Calculated properties

r²SCAN molecular dynamics predicts that the recoil ejection of Sn from the surface of bare rutile SnO2 (110) slab (outward normal impulse on the tin atom, bound to the surface via 5 oxygen neighbors and recessed 1.59 Å from the highest atom, 1.29 nm² simulation cell at 0 K) (remark: not checked against measurements) has an estimated asymptotic outward kinetic energy of Sn for an initial recoil energy of 16.08 eV of 0.71 eV and an estimated asymptotic outward kinetic energy of Sn for an initial recoil energy of 21.16 eV of 5.79 eV.